DFT results

* tetragonal AgCu2InS4 in I-42m: PBEsol+D3(BJ) density of states within about 0.2 eV of the Fermi level 0.624 states/eV per atom
* trigonal TiSnPtSe6 in P3m1, +2.4% biaxial strain in the (0001) plane: rVV10 density of states within about 0.2 eV of the Fermi level 0.341 states/eV per atom, energy relative to the unstrained cell 10.33 meV/atom, mean in-plane stress, positive in tension 2.771 GPa
* tetragonal MgPt2Ga in P4/mmm: BLYP density of states within about 0.2 eV of the Fermi level 0.215 states/eV per atom, mean Fermi velocity 10.95 10⁵ m/s
* trigonal Mo2SSe2Te in P3m1: rMS-RPBEl density of states within about 0.2 eV of the Fermi level 0.398 states/eV per atom
* cubic LaAgZn2 in F-43m: HISS density of states within about 0.2 eV of the Fermi level 0.393 states/eV per atom, mean Fermi velocity 5.558 10⁵ m/s, shear modulus (Hill average) 6.14 GPa, Young's modulus (Hill average) 17.84 GPa, elastic constant C11 89.12 GPa, elastic constant C12 50.93 GPa
* tetragonal Ba4Zn in I4/m: HSE06 density of states within about 0.2 eV of the Fermi level 1.014 states/eV per atom
* AgSbTe2 in R-3m: LDA (VWN) density of states within about 0.2 eV of the Fermi level 0.262 states/eV per atom, mean Fermi velocity 7.512 10⁵ m/s
* tetragonal MgAg2SbS4 in I-42m: LDA density of states within about 0.2 eV of the Fermi level 0.372 states/eV per atom
* rhombohedral SrY2P in R-3m, on the lattice of CaY2P: LDA density of states within about 0.2 eV of the Fermi level 1.042 states/eV per atom, mean Fermi velocity 2.244 10⁵ m/s
* trigonal Zr2SSeTe2 in P3m1, -1% uniaxial strain along [11-20]: r2SCAN+D3(BJ) density of states within about 0.2 eV of the Fermi level 0.144 states/eV per atom, energy relative to the unstrained cell 0.771 meV/atom, uniaxial stress, positive in tension -0.861 GPa
* Pb7Si in P-43m: PBEsol density of states within about 0.2 eV of the Fermi level 0.272 states/eV per atom
* hexagonal Ti2Te in P6_3/mmc: r2SCAN+SOC density of states within about 0.2 eV of the Fermi level 0.716 states/eV per atom
* cubic Pt7Zn in Fm-3m: rev-vdW-DF2 (remark: doubtful) density of states within about 0.2 eV of the Fermi level 1.070 states/eV per atom
* trigonal NiSe2 in P-3m1, +2.4% biaxial strain in the (0001) plane: r2SCAN+rVV10 density of states within about 0.2 eV of the Fermi level 0.455 states/eV per atom, mean Fermi velocity 4.881 10⁵ m/s, energy relative to the unstrained cell 12.20 meV/atom, mean in-plane stress, positive in tension 4.351 GPa
* hexagonal Mn2Ge in P6_3/mmc, +1% biaxial strain in the (0001) plane: LDA density of states within about 0.2 eV of the Fermi level 1.002 states/eV per atom, spin polarisation near the Fermi level -27.67 %, largest spin moment on one atom 2.707 μB
* monoclinic In5Al in C2/m: BEEF-vdW density of states within about 0.2 eV of the Fermi level 0.420 states/eV per atom